Computed values

At the r2SCAN with HSE06 band edges level, interstitial H in K2Na4Be2O5 (space group P42/mnm) shows a unpaired electrons (charge +1) of 0.00, a unpaired electrons (charge 0) of 1 and a unpaired electrons (charge -1) of 0.00.
According to r2SCAN with HSE06 band edges, a C-for-O substitution in rhombohedral SmOF (remark: further charges may be stable) has a unpaired electrons (charge +4) of 0.00, a unpaired electrons (charge +2) of 2, a unpaired electrons (charge 0) of 2, a unpaired electrons (charge -1) of 1 and a unpaired electrons (charge -2) of 0.00.
According to r2SCAN with HSE06 band edges, a Nb-on-In antisite in double perovskite Sr₂InNbO₆ (space group P2₁/c) (remark: further charges may be stable) has a unpaired electrons (charge +2) of 0.00, a unpaired electrons (charge +1) of 1, a unpaired electrons (charge 0) of 2 and a unpaired electrons (charge -1) of 3.
At the r2SCAN with HSE06 band edges level, F vacancy in ZnPtF6 (space group R-3) shows a unpaired electrons (charge +1) of 0.00, a unpaired electrons (charge 0) of 1 and a unpaired electrons (charge -1) of 0.00.
According to r2SCAN+rVV10 with HSE06 band edges, a Se-for-Sb substitution in Sr₅Al₂Sb₆ (space group Pnma) (site 8d at 0.17 0.56 0.17) (remark: further charges may be stable) has a unpaired electrons (charge +1) of 0.00 and a unpaired electrons (charge 0) of 1.
At the r2SCAN+rVV10 with HSE06 band edges level, P on Si's site in Si2SeS3 (space group Cm) shows a unpaired electrons (charge +1) of 0.00, a unpaired electrons (charge 0) of 1 and a unpaired electrons (charge -1) of 0.00.
At the r2SCAN+rVV10 with HSE06 band edges level, a F-for-Te substitution in Rb₂Te₃ (space group Pnma) (site 4c at 0.24 0.25 0.78) shows a unpaired electrons (charge +1) of 0.00, a unpaired electrons (charge 0) of 1 and a unpaired electrons (charge -1) of 0.00.
According to r2SCAN with HSE06 band edges, a Co-for-Ge substitution in BeGeP₂ (space group I-42d) has a unpaired electrons (charge +1) of 0.00, a unpaired electrons (charge 0) of 1, a unpaired electrons (charge -1) of 2 and a unpaired electrons (charge -2) of 3.
According to r2SCAN+rVV10 with HSE06 band edges, a C-for-As substitution in K₂Mg₂AsP (space group P4mm) has a unpaired electrons (charge +1) of 2, a unpaired electrons (charge 0) of 1 and a unpaired electrons (charge -1) of 0.00.
At the r2SCAN with HSE06 band edges level, C on N's site in K-phase YSiO2N (space group C2/c) (site 8f at 0.04 0.05 0.87) (remark: By its imaginary polar vibration the perfect crystal would distort at 0 K, and these numbers are for the undistorted form) shows a unpaired electrons (charge +3) of 0.00, a unpaired electrons (charge +2) of 1, a unpaired electrons (charge +1) of 0.00, a unpaired electrons (charge 0) of 1 and a unpaired electrons (charge -1) of 0.00.
At the r2SCAN with HSE06 band edges level, an As interstitial in luzonite Ga₀.₇₅Al₀.₂₅As shows a unpaired electrons (charge +1) of 0.00, a unpaired electrons (charge 0) of 1 and a unpaired electrons (charge -1) of 0.00.
At the r2SCAN with HSE06 band edges level, Y on Ga's site in perovskite YGaO3 (space group Pnma) shows a unpaired electrons (charge +1) of 1 and a unpaired electrons (charge 0) of 0.00.
According to r2SCAN+rVV10 with HSE06 band edges, a vacancy on the F sublattice in C₂₀H₄F₁₀O₆ (space group P2₁/c) (site 4e at 0.1 0.03 0.67) has a unpaired electrons (charge +1) of 0.00, a unpaired electrons (charge 0) of 1 and a unpaired electrons (charge -1) of 0.00.
At the r2SCAN+rVV10 with HSE06 band edges level, a Si-on-Te antisite in Al₂SiTe (space group I-42d) shows a unpaired electrons (charge -1) of 1 and a unpaired electrons (charge -2) of 0.00.
At the r2SCAN with HSE06 band edges level, a B-for-Si substitution in Si₅O(PO₄)₆ (space group R-3) (site 6c at 0 0 0.43) (remark: further charges may be stable) shows a unpaired electrons (charge 0) of 1 and a unpaired electrons (charge -1) of 0.00.
At the r2SCAN+rVV10 with HSE06 band edges level, Mn on Cd's site in HgCd7Te8 (space group F-43m) (site 24g at 0.0 0.25 0.25) shows a unpaired electrons (charge 0) of 5.